Calculated properties

Task: estimate the SCAN result for Ir$_{6}$NbBaSi$_{4}$ (P6/mmm) (remark: doubtful: it includes the strain energy of another functional's geometry).
Answer: E$_{form}$ -0.5 eV per atom

Task: estimate the DFT (PBEsol) result for K2AgRuF6 (Fm-3m).
Answer: E$_{form}$ -1.9 eV per atom

Q: What does RPBE give for anti-PbCl2-type Rb$_{2}$S?
A: The E$_{form}$ is -0.9 eV per atom.
Measurements on Rb2S (Fm-3m) find a formation enthalpy of -83.2 kcal/mol, or -1.2 eV/atom (298 K).

Q: What does DFT (PBE) give for CaCu5-type Cu$_{5}$La (P6/mmm) (remark: doubtful: it includes the strain energy of another functional's geometry)?
A: The E$_{form}$ is -0.1 eV per atom.
Experimentally, it has a formation enthalpy of -75.7 kJ/mol, or -0.131 eV/atom (298 K).